Pm2TeS2 (P-3m1, #164); r2SCAN+rVV10; energy spacing of the two uppermost valence bands 0.26 eV
Cs2Bi2SnS6 (C2/m); r2SCAN+rVV10; energy spacing of the two uppermost valence bands 0.41 eV
HgCdS2 (Pna2_1, #33); r2SCAN+rVV10; energy spacing of the two uppermost valence bands 0.00 eV
LaZn3As3 (P6_3/m, #176); r2SCAN+rVV10; energy spacing of the two uppermost valence bands 0.27 eV
CsKPdBr4 (Pmmm); r2SCAN+rVV10; energy spacing of the two uppermost valence bands 0.01 eV
indium(I) bromide (Cmcm, #63); r2SCAN+rVV10; energy spacing of the two uppermost valence bands 1.46 eV
YScSi2O7 (C2, #5); r2SCAN; energy spacing of the two uppermost valence bands 0.12 eV
Li3ReO4 (P2/c); r2SCAN; energy spacing of the two uppermost valence bands 0.29 eV
RbKAgAs (P2_1/m, #11); r2SCAN+rVV10; energy spacing of the two uppermost valence bands 0.17 eV
LiBaSbS3 (Pbam, #55); r2SCAN+rVV10; energy spacing of the two uppermost valence bands 0.03 eV
BaIn2Te4 (Cccm, #66); r2SCAN+rVV10; energy spacing of the two uppermost valence bands 0.00 eV
LaMoO4F (P21/c); r2SCAN; energy spacing of the two uppermost valence bands 0.00 eV
BaAsS3 (P2_1/c, #14); r2SCAN+rVV10; energy spacing of the two uppermost valence bands 0.00 eV
RbMgH3 (R-3m); r2SCAN; energy spacing of the two uppermost valence bands 0.43 eV
Fr3Sb (Fm-3m, #225); r2SCAN+rVV10; energy spacing of the two uppermost valence bands 0.00 eV
CsRbBeF4 (P2_1/m, #11); r2SCAN; energy spacing of the two uppermost valence bands 0.00 eV
antimony thiophosphate (P2_1/m, #11); r2SCAN+rVV10; energy spacing of the two uppermost valence bands 0.00 eV
rubidium dimolybdate (P-1, #2); r2SCAN; energy spacing of the two uppermost valence bands 0.00 eV
triclinic K2Mo4O13; r2SCAN; energy spacing of the two uppermost valence bands 0.00 eV
RaSrSe2 (R-3m, #166); r2SCAN+rVV10; energy spacing of the two uppermost valence bands 0.00 eV
molybdenum trioxide (Pna2_1, #33); r2SCAN; energy spacing of the two uppermost valence bands 0.00 eV
yttrium oxysulfate (C2/c, #15); r2SCAN; energy spacing of the two uppermost valence bands 0.00 eV
Ba3Er2O5Cl2 (I4/mmm, #139); r2SCAN; energy spacing of the two uppermost valence bands 0.00 eV
Na2Y2SnS6 (C2/m, #12); r2SCAN; energy spacing of the two uppermost valence bands 0.01 eV